According to r²SCAN+U, Mn3(AsO4)(OH)4 (space group Pnma) has a net moment per magnetic atom from an unconstrained noncollinear calculation of 0.00 μB.

At the r²SCAN+U level, Ni3TiO5 (space group P1) shows a maximum atomic magnetic moment μ_max of 1.68 μB, a magnetization of 0.00 T and an energy by which FM order is favored over the best competing order of -70 meV per magnetic atom.

At the r²SCAN level, Ag2ScRuO5 (space group P21/c) shows a calculated energy band gap of 0.96 eV.

At the r²SCAN+rVV10 level, GaMoSbSe5 (space group C2) shows a magnetization M of 0.00 μ_B/atom.

At the r²SCAN level, NiGa (space group P6/mmm) shows a calculated density of 7.69 g/cm^3, a cohesive energy E_c of 4.15 eV/atom and a D(E_F) of 0.365 per eV per atom.

According to r²SCAN, Sr3(AsO4)2 (space group R-3m) has a calculated energy band gap of 5.03 eV.

According to r²SCAN+U, MgAs2O6 (space group P-31m) has a shear modulus G of 90.8 GPa and an elastic modulus of 227 GPa.

At the r²SCAN level, Cu6GeWS8 (space group F-43m) shows a compression modulus of 67 GPa.

According to r²SCAN+rVV10, RhZn3Sb3 (space group P63/mmc) has a calculated density of 7.71 g/cm^3, an E_compound − E_competing phases of 148 meV atom⁻¹, a cohesive energy E_c of 2.87 eV/atom and a D(E_F) of 0.38 per eV per atom.

According to r²SCAN, Ta3AgSi (space group P4/nmm) has a calculated energy band gap of 0.00 eV.

At the r²SCAN, harmonic level, Sc8Ti10N21 (space group C2/m) shows a r2SCAN frequency of the lowest optical mode at Γ (negative values denote imaginary frequencies) of 30 1/cm, a highest q = 0 phonon frequency from the analytic part of the r2SCAN dynamical matrix of 711 1/cm, a lowest wavenumber of the cell-doubling phonons calculated with r2SCAN (negative if imaginary) of 29 1/cm, a r2SCAN most negative phonon frequency (0 if no imaginary modes) of 0 1/cm, a r²SCAN maximum phonon frequency ω_max of 726 1/cm and a mean vibrational frequency from the r²SCAN functional of 393 1/cm.

According to r²SCAN, Ti3Mn4Al (space group P4/mmm) has a compression modulus of 52 GPa.